DFT results

Crystal  Symmetry  System  Functional  Result
monoclinic HfTa₂W₈  C2/m  +1.5% [001] uniaxial strain  HSE06  theoretical band gap 0.00 eV
rhombohedral BaNiTe₂O₈  R-3  spin spiral, turn angle 120°  HSE06  net moment 0.00 μB/atom